vdW-DF3-opt1 run on MgTe (space group Fm3̄m), +3% biaxial strain in the (111) plane finished: ΔE vs. the undeformed cell = 14.03 meV per atom, mean biaxial stress (tension positive) = 2.755 GPa
rVV10 run on Zr₃STe₅ (space group P3m1) finished: volume = 30 A^3/atom
DFT (r2SCAN) run on AgAuSn₈ (space group C222), -1% biaxial strain in the (100) plane finished: density of states N(E) averaged over approximately E_F ± 0.2 eV = 0.438 states/eV per atom, mean biaxial stress (tension positive) = -0.845 GPa
WC run on Sr₂Au₂ZnSi₅ (space group Amm2) finished: density of states N(E) averaged over approximately E_F ± 0.2 eV = 0.365 states/eV per atom
DFT (LDA) run on Sc₂GaZr₃N₆ (space group C2/m) (remark: doubtful: it includes the strain energy of another functional's geometry) finished: mixing enthalpy with respect to P4/mmm ScZrN₂ and P4/mmm GaZrN₂ = 18.40 meV per atom
DFT (r2SCAN) run on Y₂ScCu₃O₆ (space group C2/m) finished: total (electronic + ionic) dielectric constant = 11
TM run on L12 TiIr₃ (space group Pm3̄m) finished: E_f = -0.7 eV/atom
DFT (r2SCAN) run on MgMnCo2 (space group P4/mmm), -0.75% biaxial strain in the (001) plane finished: lattice strain perpendicular to the (001) planes = 0.723 %
DFT (r2SCAN) run on AgZn2AlO4 (space group I-42m) finished: orientationally averaged effective hole mass (harmonic average) = 2.217 m_0, highest Γ-point phonon frequency of the simulation cell = 733.2 cm-1
MACE-MPA-0 (machine-learned potential) run on Ba₃Lu₂O₇ (space group I4/mmm), -1% biaxial strain in the (110) plane (remark: without LO-TO splitting) finished: maximum zone-center phonon frequency (no LO-TO splitting) = 542 cm-1
PET-MAD-S 1.6+D3(BJ) (machine-learned potential) run on HfZrRh₂P₂ (space group R3m) finished: volume = 18 A^3/atom
BEEF-vdW run on In₄GaPAs₄ (space group Imm2) finished: bulk elastic modulus = 49 GPa